Compound  System  Functional  Remark  Adsorption energy (negative if bound) [eV]
Zr(NEtMe)4 adsorbed on bare bixbyite In2O3(111)  coverage 0.56 × 10¹⁴ cm⁻², molecular state  r²SCAN+rVV10  not checked against measurements  -3.32